Calculated properties

At the DFT-PBEsol level, Sc1 Si2 Y2 (P4/mbm) shows a density of 4.30 g/cm³, an energy above the lowest-energy combination of other phases of -9 meV/atom and a density of states at the Fermi energy of 0.82 per eV per atom.

According to DFT-r2SCAN, Mn4ScN5 (Immm) has a density of 5.76 g/cm³, an energy above the lowest-energy combination of other phases of 31 meV/atom, a crystal binding energy relative to isolated atoms of 4.96 eV per atom and a density of states at the Fermi energy of 0.34 per eV per atom.

According to DFT-r2SCAN, Zr9Ga2C6 (P-31m) has a density of 6.27 g/cm³, an energy above the lowest-energy combination of other phases of 73 meV/atom, a crystal binding energy relative to isolated atoms of 6.88 eV per atom and a density of states at the Fermi energy of 0.32 per eV per atom.

At the DFT-r2SCAN level, NaCu3Ti4O12 (Cmmm) shows a density of 4.73 g/cm³, an energy above the lowest-energy combination of other phases of 84 meV/atom, a crystal binding energy relative to isolated atoms of 5.58 eV per atom and a density of states at the Fermi energy of 0.07 per eV per atom.

According to r2SCAN+U, manganese gallate (Fd-3m) has a density of 5.68 g/cm³ and an energy above the lowest-energy combination of other phases of -48 meV/atom.

According to DFT-r2SCAN, B2 C1 Pa1 (Cmmm) has a density of 9.63 g/cm³, an energy above the lowest-energy combination of other phases of 58 meV/atom, a crystal binding energy relative to isolated atoms of 7.16 eV per atom and a density of states at the Fermi energy of 0.46 per eV per atom.

At the DFT-r2SCAN level, Cs1 O2 Rh1 (P63/mmc) shows a density of 7.51 g/cm³, an energy above the lowest-energy combination of other phases of 151 meV/atom and a crystal binding energy relative to isolated atoms of 4.00 eV per atom.

According to r2SCAN+rVV10, Sb9Te (R-3m) has a density of 6.55 g/cm³, an energy above the lowest-energy combination of other phases of 18 meV/atom, a crystal binding energy relative to isolated atoms of 2.77 eV per atom and a density of states at the Fermi energy of 0.19 per eV per atom.

At the DFT-r2SCAN level, Mo1 Pt1 (P4/nmm) (NSP calculation) shows a density of 15.68 g/cm³, a crystal binding energy relative to isolated atoms of 5.86 eV per atom and a density of states at the Fermi energy of 0.613 per eV per atom. In experiments on Mo1 Pt1 (phase not stated), the density is 15.7 g/cm³ (approximate).

According to DFT-r2SCAN, B2 O6 Sn1 Zn1 (R-3) has a density of 5.19 g/cm³, an energy above the lowest-energy combination of other phases of 5 meV/atom and a crystal binding energy relative to isolated atoms of 5.58 eV per atom.

At the DFT-r2SCAN level, C1 Co1 Ho1 (P42/mmc) shows a density of 8.75 g/cm³, an energy above the lowest-energy combination of other phases of -52 meV/atom and a density of states at the Fermi energy of 0.25 per eV per atom.

At the DFT-r2SCAN level, Al2AsP (P3m1) shows a density of 3.06 g/cm³, an energy above the lowest-energy combination of other phases of 13 meV/atom and a crystal binding energy relative to isolated atoms of 4.04 eV per atom.

At the DFT-PBEsol level, Al1 Bi1 Ta6 (P4/mmm) shows a density of 14.31 g/cm³, an energy above the lowest-energy combination of other phases of 47 meV/atom and a density of states at the Fermi energy of 0.69 per eV per atom.

According to r2SCAN+rVV10, Cs3VSe4 (Pnma) has a density of 4.30 g/cm³, an energy above the lowest-energy combination of other phases of -71 meV/atom and a crystal binding energy relative to isolated atoms of 3.59 eV per atom.

At the DFT-r2SCAN level, Heusler LuPd2Sn shows a density of 11.36 g/cm³, an energy above the lowest-energy combination of other phases of -42 meV/atom, a crystal binding energy relative to isolated atoms of 4.84 eV per atom and a density of states at the Fermi energy of 0.40 per eV per atom.

At the r2SCAN+rVV10 level, K2 Mg5 O8 Sn1 (R-3m) shows a density of 4.14 g/cm³, an energy above the lowest-energy combination of other phases of 70 meV/atom and a crystal binding energy relative to isolated atoms of 4.84 eV per atom.

According to r2SCAN+rVV10, Bi4 In1 Rb2 Ti3 (R-3m) has a density of 6.90 g/cm³, an energy above the lowest-energy combination of other phases of -6 meV/atom, a crystal binding energy relative to isolated atoms of 3.31 eV per atom and a density of states at the Fermi energy of 0.36 per eV per atom.

At the DFT-r2SCAN level, Hf2Bi (I4/mmm) shows a density of 13.73 g/cm³, an energy above the lowest-energy combination of other phases of 43 meV/atom, a crystal binding energy relative to isolated atoms of 5.17 eV per atom and a density of states at the Fermi energy of 0.70 per eV per atom.

According to DFT-r2SCAN, Ge2 P1 S1 Zr2 (P4/nmm) has a density of 6.05 g/cm³, an energy above the lowest-energy combination of other phases of 80 meV/atom, a crystal binding energy relative to isolated atoms of 5.34 eV per atom and a density of states at the Fermi energy of 0.14 per eV per atom.

At the r2SCAN+rVV10 level, silver(III) oxide (Fdd2) shows a density of 7.16 g/cm³ and a crystal binding energy relative to isolated atoms of 3.07 eV per atom. In experiments on it, the density is 7.084 g/cm³.

At the DFT-r2SCAN level, O13 Ti2 V4 (C2/m) shows a density of 3.78 g/cm³, an energy above the lowest-energy combination of other phases of 18 meV/atom and a crystal binding energy relative to isolated atoms of 6.21 eV per atom.

At the DFT-r2SCAN level, Ba3 Ir1 O6 (P21/c) shows a density of 6.91 g/cm³, an energy above the lowest-energy combination of other phases of -8 meV/atom and a crystal binding energy relative to isolated atoms of 5.25 eV per atom.

According to DFT-r2SCAN, KZr3P2S2 (R-3m) has a density of 4.42 g/cm³, a crystal binding energy relative to isolated atoms of 5.48 eV per atom and a density of states at the Fermi energy of 0.412 per eV per atom.

According to DFT-r2SCAN, Cu6 K1 O8 (P42/nmc) has a density of 3.37 g/cm³, a crystal binding energy relative to isolated atoms of 3.83 eV per atom and a density of states at the Fermi energy of 0.23 per eV per atom.

According to DFT-r2SCAN, orthorhombic zinc germanium nitride has a density of 6.05 g/cm³, an energy above the lowest-energy combination of other phases of -231 meV/atom and a crystal binding energy relative to isolated atoms of 4.04 eV per atom.

At the DFT-r2SCAN level, copper molybdate (Cmcm) shows a density of 4.76 g/cm³, an energy above the lowest-energy combination of other phases of 35 meV/atom and a crystal binding energy relative to isolated atoms of 5.10 eV per atom.

According to DFT-r2SCAN, K1 Li2 O12 Si4 Ta1 (C2) has a density of 3.80 g/cm³, an energy above the lowest-energy combination of other phases of 15 meV/atom and a crystal binding energy relative to isolated atoms of 6.15 eV per atom.

According to DFT-r2SCAN, ordered Sr2ZrGe0.5Si0.5O6 (R-3) has a density of 5.68 g/cm³, an energy above the lowest-energy combination of other phases of 44 meV/atom and a crystal binding energy relative to isolated atoms of 6.26 eV per atom.

According to DFT-r2SCAN, Hf6 N2 Po1 (P21212) has a density of 12.57 g/cm³, an energy above the lowest-energy combination of other phases of 11 meV/atom, a crystal binding energy relative to isolated atoms of 6.58 eV per atom and a density of states at the Fermi energy of 0.36 per eV per atom.

At the r2SCAN+rVV10 level, Bi2 Rh3 Sn1 (P6/mmm) shows a density of 11.34 g/cm³, an energy above the lowest-energy combination of other phases of 207 meV/atom, a crystal binding energy relative to isolated atoms of 4.45 eV per atom and a density of states at the Fermi energy of 0.62 per eV per atom.

According to r2SCAN+U, vanadium dioxide (I4/m) has a density of 3.82 g/cm³ and an energy above the lowest-energy combination of other phases of 60 meV/atom. Experiment gives VO2 (monoclinic, P21/c) a density of 4.65 g/cm³ (X-ray density).

At the DFT-r2SCAN level, As1 V1 W4 (I4/mmm) shows a density of 14.26 g/cm³, an energy above the lowest-energy combination of other phases of 104 meV/atom, a crystal binding energy relative to isolated atoms of 6.68 eV per atom and a density of states at the Fermi energy of 0.49 per eV per atom.